DFT results

[DFT (r2SCAN)] Ba2ZnGe2OS6 (P-421m), at 600 K: frequency below which heat is carried in 100 nm grains (50%) = 37 cm-1, frequency below which heat is carried in 100 nm grains (90%) = 98 cm-1